Relaxed structures from a DFT study of the gas-phase ligand exchange NbH3Cp2 + AlH3 → NbH4Cp + AlH2Cp

They can include metastable forms and fragments. Learned potentials proposed many of the starting structures.

A free molecule (5 C, 9 H and 1 Nb atoms, singlet), relaxed in ωB97X-D3(BJ):
15
pbc="F F F"
Nb 0.605 1.067 -0.039
C -0.196 -0.844 1.159
H -0.19 -0.889 2.246
C -1.281 -0.417 0.346
H -2.248 -0.069 0.703
C -0.886 -0.533 -1.014
H -1.499 -0.296 -1.881
C 0.443 -1.041 -1.042
H 1.043 -1.217 -1.935
C 0.868 -1.233 0.299
H 1.852 -1.583 0.614
H -0.423 1.826 -1.209
H 2.2 1.91 -0.419
H -0.776 1.904 0.519
H 0.484 1.415 1.654

The reactants' complex (1 Al, 10 C, 16 H and 1 Nb atoms, singlet), relaxed in ωB97X-D3(BJ):
28
pbc="F F F"
Nb 0.142 0.296 -0.347
C -1.523 1.773 0.453
H -2.502 1.819 -0.02
C -1.16 0.93 1.547
H -1.795 0.197 2.042
C 0.184 1.207 1.88
H 0.761 0.739 2.677
C 0.675 2.189 0.973
H 1.678 2.61 0.971
C -0.397 2.565 0.109
H -0.364 3.338 -0.656
C 0.513 -1.293 -2.063
H 1.492 -1.403 -2.526
C -0.535 -0.431 -2.505
H -0.505 0.221 -3.376
C -1.633 -0.605 -1.624
H -2.59 -0.09 -1.691
C -1.279 -1.593 -0.656
H -1.898 -1.949 0.166
C 0.032 -2.032 -0.945
H 0.593 -2.789 -0.4
H 1.757 0.675 -0.866
H 1.524 -0.49 0.481
H 0.545 1.373 -1.602
Al 1.552 -1.653 1.811
H 0.028 -1.947 2.231
H 2.303 -2.859 1.069
H 2.401 -0.799 2.868

An intermediate (1 Al, 10 C, 16 H and 1 Nb atoms, singlet), relaxed in ωB97X-D3(BJ):
28
pbc="F F F"
Nb -0.2 -0.813 -0.124
C 0.028 -2.128 1.834
H -0.035 -1.663 2.817
C 1.212 -2.298 1.068
H 2.213 -1.986 1.361
C 0.859 -2.926 -0.157
H 1.543 -3.203 -0.956
C -0.548 -3.146 -0.145
H -1.126 -3.631 -0.929
C -1.062 -2.651 1.087
H -2.101 -2.681 1.405
C -0.617 1.538 -1.288
H -1.089 0.703 -1.824
C 0.656 2.116 -1.59
H 1.396 1.678 -2.26
C 0.82 3.269 -0.805
H 1.703 3.907 -0.771
C -0.378 3.446 -0.024
H -0.556 4.241 0.7
C -1.259 2.399 -0.343
H -2.234 2.214 0.105
H -1.921 -0.519 0.087
H 0.714 -0.899 -1.624
H -1.16 -1.257 -1.507
Al 0.676 1.592 0.686
H -0.485 0.427 1.262
H 1.408 0.152 0.032
H 1.542 2.121 1.901
